DFT results

As4BeSn2Zn (space group I-42m) | r2SCAN meta-GGA | mean atomic volume 24 Å³/atom